Within r2SCAN+rVV10, fluorinated MgO(111), with 13.1 bridging F per nm², after replacing 4.4 O per nm² by 2 F each (0.92 nm² cell) (remark: a rebuilt layer, which a real surface needn't reach; from a provisional projection) is found to have a mean F-Mg ICOHP (added F bonded to 4 Mg, with at least one of those over 0.6 Å above it) of -1.04 eV and a mean F-Mg bond order ICOBI (added F bonded to 4 Mg, with at least one of those over 0.6 Å above it) of 0.08. Within PBE0-D3(BJ) on r2SCAN+rVV10 geometries, the reaction Si-O + NH3 → Si-NH2 + H-O of one molecule with one Si-O bond in silicon oxycarbide (amorphous, 9 at% C, 0 at% H, model formula Si₄₂C₁₀O₆₄) (attack at the Si of one SiO4 unit, 1.61 Å bond taken as typical, leaving O shared by 2 Si with a bridging angle of 129°) (remark: the glass is a bond-switching model; the attacked bond doesn't fully break) is found to have a calculated gap of the cell at Γ (at the transition state) of 6.85 eV and a calculated gap of the cell at Γ (in the product) of 6.13 eV. A Cl atom (in Cl3Hf; bonded to Hf, and to Ru of the surface; one of 2 alike) of the adsorbed product of the step HfCl4 → HfCl3* + Cl* on bare Ru(0001) (coverage 0.99 per nm²) was studied in RPBE ΔSCF on r2SCAN+rVV10 geometries (remark: its lab check passed, but had no case like this; the product may have lower forms), where its core-level Cl 2p3/2 binding energy (from the Fermi level, calibrated to one measured line) equals 199.14 eV. Interstitial Ir in α-quartz SiO2 in P3221 (in its lowest form at each charge) was studied in DFT (r2SCAN) (remark: not checked against measurements), where its transition level above valence band (+1/0) equals 3.07 eV, its pressure coefficient of the transition level's height above the valence band (+1/0) equals 55 meV/GPa and its pressure coefficient of the transition level's depth below the conduction band (+1/0) equals 38 meV/GPa. Within r2SCAN-D4/SMD//B3LYP-D4, the aqueous cleavage of the Si-N bond of Si(OPO(OH)2)(OH)2-NHSiH3 (a cluster model of nitride in phosphoric acid) by HF with H3O⁺ (3 further explicit waters, etchant at 1 mol/L, its parts already together, associative path) (remark: this method missed its lab check; ωB97M-V's Si-N barriers are far below those from measured etch rates) is found to have a Gibbs energy barrier at 25 °C (largest rise from the reactants or any minimum reached first) of 14.9 kJ/mol and a log10 of the Eyring rate per bond in s⁻¹ (25 °C, 1 mol/L of preassociated etchant) of 10.2. gaseous AlMeCl2 (name: dichloro(methyl)aluminium) was studied in ωB97X-D3(BJ), where its Hirshfeld charge on the Al atom equals 0.56 e, its Hirshfeld charge on the methyl ligand equals -0.14 e and its Hirshfeld charge on each Cl atom equals -0.21 e. Within transition-state theory on optB88-vdW//r2SCAN+rVV10, the reaction Mo(C6H6)2 → Mo(C6H6)* + C6H6 at a full inhibitor layer of (dimethylamino)trimethylsilane (bound by SiMe3(NMe2) + H* → SiC3H9* + C2H7N; 2.7 per nm²), less one molecule per cell, on amorphous Al₂O₃ surface with an OH density of 7.2 nm⁻² (1.11 nm² periodic slab, gas held at 10 Pa) (remark: not checked against measurements; a structure isn't fully relaxed; from a constrained structure, not a true saddle; one patch of a glass that a learned potential made; the slab has a lower form; the true top may be higher; with estimated vibrations) is found to have a log10 of the net rate per site in s⁻¹, ignoring competing reactions (150 °C) of -11.4, a log10 of the net rate per site in s⁻¹, ignoring competing reactions (250 °C) of -8.0 and a log10 of the net rate per site in s⁻¹, ignoring competing reactions (350 °C) of -6.2. an intermediate of the gas-phase silylation Ir(MeCp)(cod) + SiH4 → Ir(SiH3)(cod) + MeCpH (singlet, whose only reacting bonds are the old Ir-C and the new Ir-Si; MeCpH: 1-methylcyclopentadiene, cod: 1,5-cyclooctadiene) was studied in r2SCAN-D4//ωB97X-D3(BJ) (remark: not checked against measurements), where its enthalpy at 298 K relative to the separated reactants equals 20.7 kJ/mol. Within PBEsol ΔSCF on r2SCAN geometries, the vacancy-H pair (V_O–Hᵢ) in ordered Hf₀.₅Zr₀.₅O₂ in Pc, monoclinic (polar orthorhombic phase, Hf and Zr in alternate (001) planes, charge -3, on the O site with 2 Zr at 2.04 to 2.16 Å and 1 Hf at 2.13 Å, atom: O with 2 Hf at 2.05 to 2.14 Å and 2 Zr at 2.05 to 2.85 Å, 4.0 Å from the defect) (remark: such values missed their lab check) is found to have a core-level O 1s binding-energy shift (relative to the same site in the perfect crystal) of -0.76 eV and a core-level O 1s binding-energy shift (relative to the mean over O's sites in the perfect crystal) of -0.54 eV. Within r2SCAN + a Boltzmann size-effect model, L12 ZrRh₃ ((110) single crystal, in-plane transport perpendicular to [001], fully diffuse surface scattering (p = 0)) (remark: not checked against measurements; its bulk resistivity comes from a calculation that missed its lab check) is found to have a square-wire resistivity at 295 K (5 nm wide) of 27.3 μΩ cm, a square-wire resistivity at 295 K (10 nm wide) of 19.4 μΩ cm and a square-wire resistivity at 295 K (20 nm wide) of 15.4 μΩ cm. Within hybrid DFT (HSE06), a vacancy of As next to interstitial H in zinc-blende GaAs in F-43m (charge +1, spin 1/2, about Cs symmetry, nucleus: H with 1 Ga at 1.60 Å, part of the defect, 2.79 Å from the atom with the most spin) (remark: this charge is never the stable one) is found to have an isotropic ¹H hyperfine coupling a of 19.5 MHz, an axial ¹H hyperfine coupling b (A∥ = a + 2b) of 5.41 MHz, a net spin on the atom (in its Voronoi cell) of 0.096 electrons, a net s spin on the atom (in its PAW sphere) of 0.005 electrons and a net p spin on the atom (in its PAW sphere) of 0.002 electrons. Within B3LYP-D4/C-PCM with no outer waters, [Co(C₂H₅O₇P₂)(H₂O)₄]− in water (octahedral, quartet, ligand bound by 2 phosphoryl O, protonated at alcohol O and phosphoryl O; ligand, in any protonation state: 1-hydroxyethane-1,1-diphosphonate) is found to have a O-H bond length of the most positive H of 0.971 Å, a zero-point energy of 512.1 kJ/mol and a coordination number of Co of 6. Within harmonic transition-state theory on RPBE//rev-vdW-DF2, the loss of one H atom from adsorbed CH₃C(O)CH₂O to the Cu(111) surface, leaving CH₂C(O)CH₂O* and H* is found to have a log10 of the forward rate constant in s⁻¹ (200 °C) of -2.6, a log10 of the forward rate constant in s⁻¹ (300 °C) of 0.0, a log10 of the forward rate constant in s⁻¹ (400 °C) of 1.7 and a log10 of the backward rate constant in s⁻¹ (300 °C, per site at unit coverages) of 8.7. A Si dangling bond (backed by two Si and one Ge, a centre of the Pb family) near the interface of SiO₂ on strained Si₀.₇₅Ge₀.₂₅(001), lattice-matched in-plane to Si (0.9 Å into the Si0.75Ge0.25 from interface 1, total charge 0, reaction: Si-H + H′2 → Si-H′ + HH′) was studied in HISS (remark: one path at one site in one model; the same calculation in HSE06 missed its lab check), where its forward barrier equals 2.71 eV, its reverse barrier equals 2.61 eV and its reaction energy (final less initial state) equals 0.10 eV. The reaction Si-N + HF → Si-F + H-N of one molecule with one Si-N bond in hydrogenated amorphous silicon carbonitride (a-SiCN:H, 39 at.% H, Si₃₆N₂₂C₂₈H₅₄ cell) (single representative site, d(Si–N) = 1.73 Å, attacked Si coordination: 1 H + 3 N, leaving N coordination: 3 Si, ∠Si–N–Si = 100° and 131° to the breaking bond) was studied in PBE0-D3(BJ) on r2SCAN+rVV10 geometries (remark: the glass is a bond-switching model; the attacked bond doesn't fully break; a higher saddle may lie on the way), where its calculated gap of the cell at Γ (at the transition state) equals 5.72 eV. Within LAK on r2SCAN geometries, an O atom (bonded to 1 In and 4 Zn; 3.90 Å from the defect) at interstitial H (charge +1; as a hydroxyl; nearest metals Zn at 2.3 Å, Zn at 2.4 Å, Zn at 2.4 Å, Zn at 2.6 Å and Zn at 2.6 Å) in amorphous InZnO_x (In/Zn = 1/3) (remark: such values missed their lab check; a learned potential made the glass) is found to have a quadrupole coupling C_Q of ¹⁷O of -1.88 MHz. Within ωB97M-V/SMD//B3LYP-D4 with no outer waters and a literature proton hydration energy, the aqueous equilibrium [SiF4(OH)]⁻ + H2O ⇌ [SiF4(OH)2]²⁻ + H⁺ (remark: this method missed its lab check; the method's mean absolute error on like measurements is 4.1 log units) is found to have a pKa at 25 °C of 14.3 and a standard Gibbs energy of reaction at 25 °C of 81.9 kJ/mol. a free-standing (101) slab of polar orthorhombic (Pca21) HfO₂ with 8 cation layers (P ∥ c, NH₂⁻(ads) on the P+ face and H⁺(ads) on the P− face, 1 of each per 36 Å² cell) was studied in r2SCAN+rVV10 (remark: not checked against measurements), where its change from the bulk in the spacing between cation layers 7 and 8 (counted from the polarization's positive face) equals -11.0 %. the Σ99 (771)[1-10] symmetric tilt grain boundary in diamond-cubic Si was studied in DFT (r2SCAN) (remark: not checked against measurements; a lower structure may exist; may depend on the cell's size), where its grain boundary energy equals 0.513 J/m² and its excess volume per area equals 0.00 Å. An O atom (neighbours Ga at 1.88 Å (which has 4 O), Ga at 1.91 Å (4 O), Zn at 2.00 Å (5 O), In at 2.30 Å (5 O)) in amorphous mixed oxide of indium, gallium and zinc in the atomic proportions 1:3:2 (melt-quench model no. 3, without defects, 1 eV smearing, energy calibration from the experimental ZnO peak position) was studied in r2SCAN with half a core hole (remark: not checked against measurements; a learned potential made the glass), where its peak cross-section of the O K-edge absorption (1st of 2 peaks) equals 0.86 Mb and its peak cross-section of the O K-edge absorption (2nd of 2 peaks) equals 1.48 Mb. Within r2SCAN+rVV10, the reaction Al-O + NH3 → Al-NH2 + H-O of one molecule with one Al-O bond in HfAl₂O₅ with an amorphous structure (initial state with the molecule next to one typical site: 1.82 Å bond, target Al with 5 O neighbors, leaving O with 3 Al neighbors, angles to the bond 98° and 132°) (remark: a learned potential made the glass; other bonds change too) is found to have a Bader charge of the attacked Al of 2.50 e, a Bader charge of the leaving O of -1.65 e, a Bader charge of the molecule's N of -1.35 e and a Bader charge of the transferred H of 0.45 e. The reaction [C2H3O2]* + Ru(EtCp)2 → EtCp* + [C2H3O2]Ru(EtCp) (Ru(EtCp)2 = bis(ethylcyclopentadienyl)ruthenium) at a full inhibitor layer of acetic acid (bound by AcOH + NH2* → C2H3O2* + NH3; 4.3 per nm²), less one molecule per cell, on amorphous Si₃N₄ with 4.3 NH₂ and 4.3 NH per 100 Å² of surface (1.16 nm² periodic slab, gas held at 10 Pa) was studied in transition-state theory on rev-vdW-DF2//r2SCAN+rVV10 (remark: not checked against measurements; from a constrained structure, not a true saddle; its edge-sharing tetrahedra may be unusually reactive; one patch of a glass that a learned potential made; the slab has a lower form; with estimated vibrations), where its log10 of the rate constant of the reaction from the adsorbed state in s⁻¹ (250 °C) equals -35.7. a Si vacancy near the interface of pseudomorphic Si₀.₅Ge₀.₅ on Si(001) (d_int = 7.7 Å in Si₀.₅Ge₀.₅ (interface #1), 1NN shell: 2 Ge, 2 Si) was studied in hybrid DFT (HSE06) (remark: one site in one model; this method missed its lab check), where its effective correlation energy U (charge -1) equals 0.25 eV. Within r2SCAN ΔSCF on r2SCAN+rVV10 geometries, an O atom (bonded to C, and to Si of the surface) of intact adsorbed EtCOOH on clean Si-Co-Si trilayer-terminated CoSi₂(111) (areal coverage of 0.91 per square nanometer) (remark: not checked against measurements; at best metastable, as a reacted form is lower) is found to have a core-level O 1s binding-energy shift (relative to O bonded to C in gaseous EtCOOH, after adding the adsorbate-free surface's work function) of 0.38 eV, an initial-state part of the O 1s shift (relative to O bonded to C in gaseous EtCOOH, after adding the adsorbate-free surface's work function) of 3.39 eV and a final-state (screening) part of the O 1s shift (relative to O bonded to C in gaseous EtCOOH, after adding the adsorbate-free surface's work function) of -3.01 eV. the gas-phase reaction Ru(C2H5)Cp(CO)2 + cyclo[CH2SiH2CH2SiH2] → Ru(CH2SiH2CH2SiH2CH2CH3)Cp(CO)2 (second reactant: a molecular model of a carbosilane ring of two Si; surface modeled: a low-k organosilicate) was studied in ωB97X-D3(BJ), where its Hirshfeld charge on the Ru in the product equals 0.34 e and its Hirshfeld charge on the Si at the reaction site in the product equals 0.32 e. t-ZrO₂ (space group P42/nmc) with 6.25% Ce placed in adjacent cation planes in turn, the planes perpendicular to b of the polar phase (Zr₃₀Ce₂O₆₄ supercell, cell shape and volume relaxed to zero stress) was studied in r2SCAN+rVV10 (remark: this method missed its lab check), where its mean static permittivity (at fixed strain) equals 47.7, its lowest principal static permittivity (at fixed strain) equals 19.5, its middle principal static permittivity (at fixed strain) equals 61.0 and its highest principal static permittivity (at fixed strain) equals 62.5. the MoO((CH₃)₃CN) surface species on Mo(321) was studied in rev-vdW-DF2, where its shortest bond from adsorbate Mo to surface Mo equals 2.41 Å, its shortest bond from adsorbate N to surface Mo equals 2.17 Å, its shortest bond from adsorbate O to surface Mo equals 2.05 Å, its longest C-C bond length within the adsorbate equals 1.54 Å, its Mo-N bond length within the adsorbate equals 2.07 Å and its C-N bond length within the adsorbate equals 1.51 Å. gaseous ZrCl4(AsH3) (name: (arsine)tetrachlorozirconium) was studied in binary-encounter-Bethe (BEB) theory on Hartree-Fock orbitals with an ωB97M-V threshold (remark: not checked against measurements; Hartree-Fock's electronic state may differ from DFT's), where its total electron-impact ionization cross section at 12 eV equals 0.238 Å², its total electron-impact ionization cross section at 15 eV equals 2.08 Å², its total electron-impact ionization cross section at 20 eV equals 7.43 Å², its total electron-impact ionization cross section at 30 eV equals 14.1 Å², its total electron-impact ionization cross section at 50 eV equals 19.3 Å² and its total electron-impact ionization cross section at 70 eV equals 20.2 Å². InP (indium monophosphide) in F4̄3m, cubic ([221] tensile deformation with full transverse and shear relaxation) was studied in DFT (r2SCAN) (remark: this method missed its lab check), where its ideal tensile strength (first peak of the true stress) equals 12.2 GPa and its ratio of the ideal strength to the Young's modulus equals 0.119. thermal Ir ALD on Ir(111) using CpIr(CO)2 followed by HCHO (doses: 10 Pa for 2 s then 100 Pa for 10 s, with 5 s purges) was studied in a mean-field microkinetic model on r2SCAN+rVV10//rev-vdW-DF2 (worse than guessing on published processes) (remark: this model missed its lab check; the precursor already loosens a ligand as it lands; the model has no sink for the precursor's carbon, so any that stays limits growth; no growth of Ir, with solid C favoured; that may be false, as this functional puts deposition too far uphill), where its net Ir growth per cycle (100 °C) equals 0.00 atoms/nm², its net Ir growth per cycle (200 °C) equals 0.00 atoms/nm², its net Ir growth per cycle (300 °C) equals 0.00 atoms/nm² and its net Ir growth per cycle (400 °C) equals 0.00 atoms/nm². Within RPBE//rev-vdW-DF2, loss of one H atom from adsorbed CH₂C(C)CH₂ to the surface, forming CH₂C(C)CH* and H*, on Si-terminated MoSi₂(112) in the tetragonal phase (remark: not checked against measurements; the surface itself rearranges) is found to have a reaction energy (each species adsorbed separately) of 0.05 eV. Within B2GP-PLYP-D3(BJ)//ωB97X-D3(BJ), the gas-phase dissociative ionization e⁻ + Hf(OMe)4(AsH3) → Hf(OMe)4⁺ + AsH3 + 2 e⁻ (remark: not checked against measurements) is found to have a thermochemical threshold energy at 0 K of 9.34 eV.